{"formula": "ZnS", "sg": "No. 216", "case": "in tension along [110], other stresses relaxed", "xc": "PBEsol", "remark": "the same calculation in r2SCAN missed its lab check", "ideal tensile strength (first maximum of the true stress) [GPa]": 11.8}
{"formula": "Ge", "sg": "Fd-3m", "case": "ordered alloy with Be on 1 of 16 Ge sites, neutral Ge15Be cell of symmetry R3m, in tension along [111], other stresses relaxed", "xc": "HSE06 on r²SCAN geometries", "remark": "not checked against measurements; a rough estimate, from a coarse k-mesh; earlier instabilities weren't tested", "tensile σ_ideal (estimated at r2SCAN ε_peak) [GPa]": 16.3}
{"formula": "Σ51 (551)[1-10] symmetric tilt grain boundary in fcc Cu", "case": "pulled along its normal at 0 K with the lateral lattice held, 48-site bicrystal 2.5 Å across at its narrowest with boundaries 12 Å apart, 450 eV cutoff", "xc": "RPBE", "remark": "not checked against measurements; a rearranged structure's, as its atoms slid first; usually a few % past an instability", "ideal tensile strength σ_max (peak normal stress) [GPa]": 14.5}
{"formula": "MoS2", "sg": "No. 194", "case": "2H polytype, in tension along [0001], other stresses relaxed", "xc": "r²SCAN+rVV10", "remark": "this method missed its lab check", "ideal tensile strength (first maximum of the true stress) [GPa]": 1.80, "theoretical strength as a fraction of the modulus of elasticity E": 0.038}
{"formula": "GaAs", "sg": "No. 216", "case": "periodically ordered alloy containing 1 N_As per 8 As lattice sites, neutral Ga8As7N cell of symmetry F-43m, in tension along [111], other stresses relaxed", "xc": "HSE06 on r²SCAN geometries", "remark": "not checked against measurements; a rough estimate, from a coarse k-mesh; the structure may change to another form before the highest stress; earlier instabilities weren't tested", "tensile σ_ideal (estimated at r2SCAN ε_peak) [GPa]": 10.5}
{"formula": "TiO2", "sg": "No. 141", "case": "anatase structure, in tension along [110], other stresses relaxed", "xc": "r²SCAN", "remark": "this method missed its lab check; in r2SCAN an instability sets in before the peak", "ideal tensile strength (first maximum of the true stress) [GPa]": 47.5, "theoretical strength as a fraction of the modulus of elasticity E": 0.262}
{"formula": "SrF2", "sg": "No. 225", "case": "fluorite-type structure, in tension along [110], other stresses relaxed", "xc": "PBEsol", "remark": "the same calculation in r2SCAN missed its lab check; in r2SCAN an instability sets in before the peak", "ideal tensile strength (first maximum of the true stress) [GPa]": 10.8}
{"formula": "interstitial C at the Σ7 (321)[-111] symmetric tilt grain boundary in bcc W", "case": "one C atom per 0.38 nm² of boundary, pulled along its normal at 0 K with the lateral lattice held, 60-site bicrystal 5.5 Å across at its narrowest with boundaries 13 Å apart", "xc": "PBEsol", "remark": "not checked against measurements; usually a few % past an instability", "ideal tensile strength σ_max (peak normal stress) [GPa]": 34.5}
{"formula": "Si", "sg": "No. 194", "case": "hexagonal-diamond structure, in tension along [2-1-10], other stresses relaxed", "xc": "HSE06 on r²SCAN geometries", "remark": "the same calculation in r2SCAN missed its lab check", "tensile σ_ideal (estimated at r2SCAN ε_peak) [GPa]": 23.3}
{"formula": "Be", "sg": "No. 194", "case": "in tension along [0001], other stresses relaxed", "xc": "r²SCAN", "remark": "this method missed its lab check", "ideal tensile strength (first maximum of the true stress) [GPa]": 24.9, "theoretical strength as a fraction of the modulus of elasticity E": 0.062}
{"formula": "LiF", "sg": "No. 225", "case": "in tension along [111], other stresses relaxed", "xc": "RPBE", "remark": "the same calculation in r2SCAN missed its lab check; in r2SCAN an instability sets in before the peak", "ideal tensile strength (first maximum of the true stress) [GPa]": 29.9}
{"formula": "FeAl", "sg": "No. 221", "case": "in tension along [100], other stresses relaxed", "xc": "PBEsol", "remark": "the same calculation in r2SCAN missed its lab check; in r2SCAN an instability sets in before the peak", "ideal tensile strength (first maximum of the true stress) [GPa]": 17.8}
{"formula": "MgAl2O4", "sg": "No. 227", "case": "spinel structure, in tension along [111], other stresses relaxed", "xc": "PBEsol", "remark": "the same calculation in r2SCAN missed its lab check", "ideal tensile strength (first maximum of the true stress) [GPa]": 43.2}
{"formula": "TaN", "sg": "P-62m", "case": "ε-phase structure, in tension along [2-1-10], other stresses relaxed", "xc": "r²SCAN", "remark": "this method missed its lab check", "ideal tensile strength (first maximum of the true stress) [GPa]": 58.0, "theoretical strength as a fraction of the modulus of elasticity E": 0.126}
{"formula": "Ru", "sg": "No. 194", "case": "periodically ordered alloy containing 1 Nb_Ru per 16 Ru lattice sites, neutral Ru15Nb cell of symmetry P-6m2, in tension along [0001], other stresses relaxed", "xc": "r²SCAN", "remark": "not checked against measurements; earlier instabilities weren't tested; the pure host has one before its peak", "ideal tensile strength (first maximum of the true stress) [GPa]": 39.4, "engineering tensile strain at peak stress [%]": 11.1, "Δσ_ideal/σ_ideal(pure host) [%]": -13.3}